DFT results

SiO2(101) (α-cristobalite, 4.9 single silanols/nm²), reaction O-B(OiPr)2* + H2O → O-B(OH)(OiPr)* + iPrOH (co-reactant's ligand exchange; following O-H* + B(OiPr)3 → O-B(OiPr)2* + iPrOH; the grafted B is bonded to one O of the surface), periodic cell with a 1.63 nm² cross section / r2SCAN+rVV10 (remark: charges from the smooth valence density) / Bader charge of the reacting B atom at the transition state: 2.41 e